We ran r²SCAN+rVV10 on CsGeSbBr6 (P312) and found that its electron effective mass m* is 0.87 m0. When Sr3Ga3NbSi2O14 (P321) is calculated with DFT-r2SCAN, the electron effective mass m* is 1.60 m0. When CdHfB2O6 (R-3) is calculated with DFT-r2SCAN, the electron effective mass m* is 0.60 m0. When cesium thallium trichloride (I4/m) is calculated with r²SCAN+rVV10, the electron effective mass m* is 0.42 m0. We ran DFT-r2SCAN on CaZr2IrO8 (Cmmm) and found that its electron effective mass m* is 3.40 m0. We ran r²SCAN+rVV10 on SnNTe (P21/c) and found that its electron effective mass m* is 0.17 m0. When CaNiSnO9P2 (Pnma) is calculated with r²SCAN+U, the electron effective mass m* is 0.59 m0. When lanthanum lutetium oxide (R-3c) is calculated with DFT-r2SCAN, the electron effective mass m* is 8.10 m0. We ran DFT-r2SCAN on MgCa2S3 (Immm) and found that its electron effective mass m* is 0.45 m0. When SnTlIF2 (P21/m) is calculated with r²SCAN+rVV10, the electron effective mass m* is 0.59 m0. When CsTl2Br2Cl (I4/mmm) is calculated with r²SCAN+rVV10, the electron effective mass m* is 0.55 m0. We ran r²SCAN+rVV10 on Zn3AsBr3 (Pm) and found that its electron effective mass m* is 0.23 m0. When AlTlLi2Te4 (I-4) is calculated with r²SCAN+rVV10, the electron effective mass m* is 0.50 m0. When BiSr4AsI2 (P2/m) is calculated with r²SCAN+rVV10, the electron effective mass m* is 0.41 m0. We ran DFT-r2SCAN on WInO4Cl (C2/m) and found that its electron effective mass m* is 2.80 m0. When C17H21NO (P-1) is calculated with r²SCAN+rVV10, the electron effective mass m* is 2.80 m0. We ran DFT-r2SCAN on ZnCa2AsP (Cmc21) and found that its electron effective mass m* is 0.38 m0. We ran DFT-r2SCAN on WTl6O12 (R-3) and found that its electron effective mass m* is 0.17 m0. We ran r²SCAN+U+rVV10 on K6VBr8 (Fm-3m) and found that its electron effective mass m* is 1.70 m0. We ran DFT-r2SCAN on Ca3Cu3As4O16 (C2) and found that its electron effective mass m* is 9.00 m0. When InYLi2Br6 (R3) is calculated with r²SCAN+rVV10, the electron effective mass m* is 5.30 m0. When ZnRbIBr2 (P21/m) is calculated with r²SCAN+rVV10, the electron effective mass m* is 0.40 m0. We ran DFT-r2SCAN on potassium chlorosulfate (Pnma) and found that its electron effective mass m* is 1.90 m0. We ran DFT-r2SCAN on Np2NaF9 (Pnma) and found that its electron effective mass m* is 16.00 m0.